{"compound": "tetragonal Ta4NiAl", "space_group": "I422", "system": "on the lattice of Zr4NiAl", "method": "r2SCAN", "bulk resistivity × MFP, c direction [10⁻¹⁶ Ω m²]": 12.34}
{"compound": "trigonal TiMoN", "space_group": "P31m", "method": "HISS", "N(E) within ~0.2 eV of E_F [states/eV per atom]": 0.322}
{"compound": "monoclinic WInO4", "space_group": "P21/c", "system": "-2.4% uniaxial strain along [100]", "method": "HSE06", "calculated bandgap energy [eV]": 0.00}
{"compound": "monoclinic Rb2BaThTe4", "space_group": "P2/m", "method": "PET-OMat-S+D3(BJ) (machine-learned potential)", "lowest zone-center optical phonon frequency (negative if imaginary) [1/cm]": 38.14}
{"compound": "Cd3BAsO3", "space_group": "P63/mmc", "method": "PBEsol", "lowest zone-center optical phonon frequency (negative if imaginary) [1/cm]": -243.0}
{"compound": "tetragonal TaWSi2As2", "space_group": "P4mm", "method": "MS-PBEl", "N(E) within ~0.2 eV of E_F [states/eV per atom]": 0.290}
{"compound": "Zr2CN4", "space_group": "P-3m1", "method": "r2SCAN", "calculated bandgap energy [eV]": 2.33}
{"compound": "rhombohedral ordered Sn1.5Ge0.5O3", "space_group": "R3", "method": "rVV10", "largest normal-mode wavenumber at the simulation cell's Brillouin-zone center [1/cm]": 579.7, "mixing energy relative to Sn2O3 and Ge2O3 in the R-3 structure [meV/atom]": 30.84}
{"compound": "tetragonal CuInSn", "space_group": "P42/mmc", "method": "r2SCAN+D3(BJ)+SOC", "enthalpy of formation [eV/atom]": -0.01}
{"compound": "tetragonal Ga2Te3 (gallium(III) telluride)", "space_group": "I41md", "system": "+1.5% biaxial strain in the (001) plane", "method": "PBEsol", "remark": "doubtful", "mean electronic dielectric constant ε_∞": 8.134, "isotropically averaged refractive index n(λ → ∞)": 2.852}
{"compound": "orthorhombic NaBiHf2O6", "space_group": "Imm2", "system": "+2% uniaxial strain along [001], other dimensions held", "method": "HISS+SOC", "remark": "without LO-TO splitting", "top zone-centre optical mode [1/cm]": 824}
{"compound": "trigonal LaZrCo2Si2", "space_group": "P-3m1", "method": "HSE06", "enthalpy of formation [eV/atom]": -0.51}